Computed values

KMgSbBr6 (space group P312); PBEsol; static dielectric constant 9.2
ordered NaSe0.75S0.25 (space group P3m1, no. 156); PBEsol (remark: doubtful); static dielectric constant 9.4
SrCaZrPbO6 (space group R3, no. 146); r2SCAN; static dielectric constant 21.6
ordered MgAl0.5Ga1.5O4 (space group Cm, no. 8); PBEsol; static dielectric constant 10.2
Be2ZnHgS4 (space group Pm); PBEsol; static dielectric constant 10.6
Tl2HgSe2 (space group Pbam, no. 55); PBEsol (remark: doubtful); static dielectric constant 25.8
Zn2SiGeP3Sb (space group P1); PBEsol (remark: doubtful); static dielectric constant 15.4
ordered TlO3Br0.5Cl0.5 (space group R3m, no. 160); r2SCAN; static dielectric constant 16.9
Li8SO3 (space group Pm-3m, no. 221); PBEsol; static dielectric constant 9.5
K2MgZrSe3S (space group Pm); PBEsol (remark: doubtful); static dielectric constant 29.5
GaSiGe2C3N (space group Pm, no. 6); PBEsol; static dielectric constant 11.1
La2ScAlO6 (space group R-3, no. 148); PBEsol; static dielectric constant 33.7